(110)-oriented cubic HfRhNiSn surface [F-43m], film 4.5 angstroms in thickness | r²SCAN+rVV10 | surface energy σ 1.7 J/m^2
trigonal Ba$_{3}$ScZr$_{2}$O$_{9}$ [P-3m1], point defect K$_{\mathrm{Ba}}$ (site 2 of 2), on 1 of 6 sublattice sites | MACE-MPA-0 (machine-learned potential) | substitution energy E$_{sub}$ 4.4 eV
Y4GeBi2Te [P2/m], Sb substituting for Te, 1 in 4 | PBEsol | substitution energy E$_{sub}$ 0.8 eV
monoclinic SrGeV$_{2}$O$_{8}$ [C2/m] | PBEsol | reciprocal of the direction-averaged inverse hole effective mass 1.835 m_0
(110)-oriented cubic ScCo surface [Pm-3m], film 10.9 angstroms in thickness | r²SCAN+rVV10 | maximum local spin moment 1.382 Bohr magnetons
monoclinic Ti$_{6}$C$_{5}$F [C2/m], point defect O$_{\mathrm{C}}$ (site 2 of 3), on 1 of 20 sublattice sites | r²SCAN | lattice parameter a 5.366 Å | unit-cell parameter b 9.255 Å | c lattice constant 5.338 Å | mean distance between the dopant and its 6 nearest neighbours 2.201 Å | relative change in volume per atom -0.124 %
orthorhombic Sc$_{2}$GaAl$_{2}$N$_{5}$ [Imm2] | r²SCAN | lattice parameter a 3.245 Å | unit-cell parameter b 3.246 Å | c lattice constant 23.08 Å
fluorite-type CoSi$_{2}$, point defect Re$_{\mathrm{Si}}$, on 1 of 16 sublattice sites | PET-OMAD-S (machine-learned potential) | substitution energy E$_{sub}$ 1.0 eV
trigonal In$_{3}$PSb$_{2}$ [P3m1], point defect In$_{\mathrm{P}}^{0}$ (site 1 of 2), 36-atom host supercell, chemical potentials taken from the elemental phases | r²SCAN (remark: doubtful) | formation energy 1.6 eV
tetragonal MgFe$_{4}$Rh$_{5}$ [P4/mmm] | PBEsol | bulk modulus K 193 GPa
monoclinic K$_{2}$S$_{2}$O$_{5}$ [P2$_{1}$/m], point defect V$_{\mathrm{K}}^{0}$ (site 2 of 2), supercell of 36 atoms | PBEsol | total magnetic moment per cell 1 Bohr magnetons | maximum local spin moment 0.051 Bohr magnetons
(110)-oriented Heusler TiCo$_{2}$Al surface [Fm-3m], film 8.1 angstroms in thickness | r²SCAN | surface energy σ 2.6 J/m^2